| Formula | System | Theory | Remark | In 3d binding energy relative to the average for indium in the defect-free film [eV] |
|---|---|---|---|---|
| low-density amorphous InGaZnO₄ (5.53 g/cm³) | In atom (with a share of the trapped electrons; neighbours O at 2.13, 2.25, 2.29 and 2.64 Å; nearest metal In at 2.85 Å; 1.93 Å from the defect) at an O vacancy holding one H (charge -1; as H on metal; the missing O was bonded to 2 In and 1 Ga; nearest metals In at 1.9 Å, Ga at 1.9 Å, In at 2.1 Å, Zn at 3.9 Å and Zn at 3.9 Å) | LAK ΔSCF on r2SCAN geometries | not checked against measurements; a learned potential made the glass; metals trap two of the electrons, and in HSE06 such forms are almost never as stable as charge +1; without the cell's charged background, about 0.2 eV higher per unit of positive charge | -0.10 |